Calculated properties

compound; case; functional; remark; result
hydrogen-covered (100) face of Si₀.₅Ge₀.₅ (2×1 phase, one H bound to each dimer atom); band of the bend of GeH bonded to Ge and two Si (2 modes per cell) at the reacting site after the step Si-H* + Hf(NEtMe)4 → Si-Hf(NEtMe)3* + HNEtMe, supercell cross-section 1.2 nm²; r2SCAN+rVV10; "not checked against measurements; one random arrangement of the alloy; the product may have lower forms"; infrared intensity I⊥ (per cell, field perpendicular to the surface plane) 0.1 km/mol
β-Si₃N₄(0001) with surface densities of 6.0 nm⁻² for NH₂ and 6.0 nm⁻² for NH; band of the antisymmetric Si-N stretch of NH bonded to two Si (one mode per cell) at the reacting site after the step Mo(CO)6 → Mo(CO)5* + CO, supercell cross-section 1.5 nm²; GGA-PBEsol; "not checked against measurements; the product may have lower forms; less sure, as it couples to atoms that were held"; infrared intensity I⊥ (per cell, field perpendicular to the surface plane) 1.1 km/mol
Si(001)-2×1 surface without adsorbates; band of the antisymmetric C-H stretch of CH3 bonded to Ge (2 modes per cell) at the reacting site after the step GeH3CH3(g) → GeH2CH3* + H* (at the two atoms of one dimer (bare Si and bare Si)), supercell cross-section 2.4 nm²; rev-vdW-DF2; "not checked against measurements; the product may have lower forms"; infrared intensity I⊥ (per cell, field perpendicular to the surface plane) 2.8 km/mol
OH-terminated α-cristobalite SiO₂(101) with 4.9 single Si-OH groups per nm²; "band of the antisymmetric B-Cl stretch of Cl bonded to B (mixed with the skeletal bend at B bonded to two Cl and O; one mode per cell) at the reacting site after the step O-SiMe3* + BCl3 → O-BCl2* + SiMe3Cl (earlier: SiMe3(NMe2) binds at O-H and loses NMe2 as HNMe2), supercell cross-section 1.6 nm²"; rev-vdW-DF2; "not checked against measurements; the product may have lower forms"; infrared intensity I⊥ (per cell, field perpendicular to the surface plane) 64 km/mol
pristine Ru(0001) slab; band of the rock of CH3 bonded to O (2 modes per cell) at the reacting site before the step OMe* → H2C=O* + H* (earlier: OMe is adsorbed alone), supercell cross-section 1.0 nm²; r2SCAN+rVV10; not checked against measurements; infrared intensity I⊥ (per cell, field perpendicular to the surface plane) 0.0 km/mol
OH-covered monoclinic HfO₂(1̄11) (2.3 terminal OH nm⁻², 2.3 bridging OH nm⁻²); "band of the torsion of OH bonded to Hf (mixed with the bend of OH bonded to Hf; motion of the slab's own bonds; one mode per cell) at the reacting site after the step O-H* + O-Hf(OH)3* → (O)2Hf(OH)2* + H2O (earlier: HfCl4 binds at O-H and loses Cl as HCl, then H2O replaces the grafted group's Cl with OH, releasing HCl (three times)), supercell cross-section 1.3 nm²"; r2SCAN+rVV10; "not checked against measurements; the product may have lower forms; less sure, as it couples to atoms that were held"; infrared intensity I⊥ (per cell, field perpendicular to the surface plane) 44 km/mol
hydroxyl-covered (0001) face of alpha-Al₂O₃ with 15.3 bridged OH groups/nm²; "band of the bend of OH bonded to two Al and Ru (the 3rd highest in wavenumber of 3 such; 2 modes per cell) at the reacting site after the step O-H* + Ru(EtCp)2 → O-Ru(EtCp)* + EtCpH, supercell cross-section 1.4 nm²"; GGA-PBEsol; "not checked against measurements; the product may have lower forms; rough, from few k-points"; infrared intensity per cell, sum of the two in-plane polarizations 470 km/mol
Ge(001)-2×1 surface without adsorbates; band of the wag of AsH2 bonded to Ge (one mode per cell) at the reacting site after the step AsH3(g) → AsH2* + H* (at the two atoms of one dimer (bare Ge and bare Ge)), supercell cross-section 2.6 nm²; r2SCAN+rVV10; "not checked against measurements; the product may have lower forms"; infrared intensity I⊥ (per cell, field perpendicular to the surface plane) 4.0 km/mol
a-InGaZnO₄ surface at a coverage of 6.9 OH/nm²; "band of the bend of OH bonded to Ga and In (mixed with the Si-O stretch of O bonded to Ga and Si; the higher in wavenumber of 2 such; one mode per cell) at the reacting site after the step O-SiH2(NHtBu)* + H2O → O-SiH2(OH)* + tBuNH2 (earlier: SiH2(NHtBu)2 binds at O-H and loses NHtBu as tBuNH2), supercell cross-section 1.2 nm²"; GGA-PBEsol; "not checked against measurements; one small patch, and a learned potential made the glass; the product may have lower forms"; infrared intensity I⊥ (per cell, field perpendicular to the surface plane) 16 km/mol
pristine Mo(110) slab; "band of the antisymmetric stretch of H bonded to Mo and Si (mixed with the symmetric stretch of H bonded to Mo and Si; one mode per cell) at the reacting site after the step SiH2Cl* → SiH2* + Cl* (earlier: SiH2Cl2 dissociates at its bond to Cl), supercell cross-section 1.1 nm²"; rev-vdW-DF2; "not checked against measurements; the product may have lower forms"; infrared intensity I⊥ (per cell, field perpendicular to the surface plane) 0.6 km/mol
pristine MgO(100); band of the antisymmetric N-C stretch of CH3 bonded to N (one mode per cell) at the reacting site after the step SiMe3(NMe2) → SiMe3* + NMe2*, supercell cross-section 1.4 nm²; HSE06-D3(BJ); "not checked against measurements; the product may have lower forms"; infrared intensity I⊥ (per cell, field perpendicular to the surface plane) 0.0 km/mol
W(110) covered by half a monolayer of O in 3-fold hollow sites with (2×1) periodicity; "band of the skeletal bend at N bonded to two C and two W (mixed with the rock of CH3 bonded to N; symmetric W-N stretch of N bonded to two C and two W; the higher in wavenumber of 2 such; one mode per cell) at the reacting site after the step SiMe3(NMe2) → SiMe3* + NMe2*, supercell cross-section 1.1 nm²"; r2SCAN+rVV10; "not checked against measurements; the product may have lower forms"; infrared intensity I⊥ (per cell, field perpendicular to the surface plane) 0.2 km/mol
Si₀.₇₅Ge₀.₂₅(001)-(2×1) with all other surface sites capped by H; band of the antisymmetric Si-H stretch of SiH3 bonded to Si (4 modes per cell) at the reacting site after the step Si2H6(g) → SiH3* + SiH3* (at the two atoms of one dimer (bare Si and bare Si)), supercell cross-section 2.4 nm²; rev-vdW-DF2; "not checked against measurements; the product may have lower forms"; infrared intensity I⊥ (per cell, field perpendicular to the surface plane) 15 km/mol